First-principles data

Crystal; Symmetry; System; expt.; Method; Remark; Result
Hf2ZrS5Se; P3m1; Cl substituting for S (site 4 of 5), 1 in 20; -; PBE+D3(BJ); -; "lattice constant a 3.619 Å; lattice constant c 17.45 Å; mean distance from the doped site to its 3 nearest neighbours 2.645 Å; change in volume per atom -0.239 %"
LiNbO3-type LiTaO3 (11-20); -; 10.3 Å thick layer; -; PBEsol; -; electron affinity 3.42 eV
SnGe4SeTe4; Cm, no. 8; neutral selenium antisite on the germanium site (site 3 of 4), vs. pure elements, 30 atoms/cell; -; rVV10; doubtful; defect formation energy 1.17 eV
BiSbSeTe2; P-1, no. 2; neutral antimony-site vacancy, calculated in a cell of 30 atoms; -; r2SCAN+D4; doubtful; "net spin moment of the cell 0.415 μB; largest spin moment on one atom 0.124 μB"
ZrNbCN; R3m, no. 160; boron replacing carbon, dopant: B, 25%; -; PBEsol; -; density of states within about 0.4 eV of the Fermi level 0.325 states/eV per atom
Zr3C2; R-3c, no. 167; nitrogen replacing carbon, dopant: N, 25%; -; r2SCAN; -; density of states within about 0.4 eV of the Fermi level 0.597 states/eV per atom
BiSb3Se3Te3; -; neutral selenium antisite on the tellurium site (site 3 of 3) in a sheet, calculated in a cell of 20 atoms; -; r2SCAN+D4; -; "calculated widest gap near the Fermi level 0.706 eV; calculated gap between filled and empty levels 0.706 eV"
β-InSe; P63/mmc, no. 194; chlorine replacing selenium, 1 in every 16 substituted; -; PBE+D3(BJ); -; "lattice constant a 4.041 Å; lattice constant c 16.82 Å; mean distance from the doped site to its 3 nearest neighbours 2.754 Å; change in volume per atom 0.196 %"
Cr; -; (001)-oriented slab, ca. 10 Å thick; -; WC; doubtful; density of states within about 0.2 eV of the Fermi level 1.240 states/eV per atom
Ga5AlP4As2; P3m1, no. 156; neutral gallium antisite on the phosphorus site (site 4 of 4), vs. pure elements, 36 atoms/cell; -; PBE; -; defect formation energy 1.42 eV
herzenbergite (SnS); -; (0 1 0) surface, 8.1 Å thick layer; SnS (Pnma): ionisation energy = 4.71 eV (single crystal, 300 K, XPS); LDA; -; ionization energy 5.34 eV
ZrTiFe2H2; Amm2; -; -; MACE-MPA-0 (machine-learned potential); -; energy of formation -0.25 eV/atom
InAlAsBi; Pmm2, no. 25; neutral indium antisite on the aluminum site, calculated in a cell of 32 atoms; -; PBEsol; -; "mean outward shift of the defect site's first shell of neighbours 0.140 Å; largest shift of a host atom 0.152 Å"
TiSi (0 1 0); Cmmm, no. 65; 12.3 Å thick layer; -; PBEsol; -; work function 3.64 eV
Ti6C5N; C2/m, no. 12; oxygen replacing carbon (site 1 of 3), 1 in every 15 substituted; -; r2SCAN; -; substitution energy -3.98 eV
Mo4S5TeSe2; Pm; -; -; PET-MAD-S 1.6+D3(BJ) (machine-learned potential); -; energy of formation -0.87 eV/atom